rev-vdW-DF2 gives Pt₂Al in Pnma a ΔE(Pmma − this structure) of 0.000 eV per atom.